Simulation summary

one helium atom on suspended defect-free monolayer 1H-MoSe2, in its well within the opening by RPBE-D3(0) on r2SCAN+rVV10 geometries → largest opposing on-site moment, absolute value inside the PAW augmentation sphere 0.65 Bohr magnetons, magnitude of the largest atomic moment in its PAW sphere 0.65 Bohr magnetons